Simulation summary

Sr2MoCrO6 (P4/mmm) / SCAN (remark: not the ground state; doubtful) / cell volume per atom: 12 A^3/atom
In2PN (P-4m2), neutral P vacancy, 32-atom cell / DFT (PBE) (remark: doubtful) / cell spin magnetic moment: 0.926 μB